zinc blende gallium(III) antimonide (F-43m), Ni_Ga defect
functional: hybrid DFT (HSE06)
remark: this charge state isn't settled
nearest-neighbour Ni–Sb distance, charge state 0: 2.52 angstrom
magnitude of the Ni displacement from its lattice site for defect charge 0: 0.07 angstrom
nearest-neighbour Ni–Sb distance, charge state -1: 2.54 angstrom
magnitude of the Ni displacement from its lattice site for defect charge -1: 0.06 angstrom
nearest-neighbour Ni–Sb distance, charge state -2: 2.48 angstrom
magnitude of the Ni displacement from its lattice site for defect charge -2: 0.03 angstrom